{"compound": "YSc₂GaN₄", "space_group": "#12", "system": "-3.6% uniaxial strain along [001]", "method": "GGA-PBEsol", "strain energy Es [meV per atom]": 15.29, "axial stress under uniaxial loading (tensile positive) [GPa]": -12.46}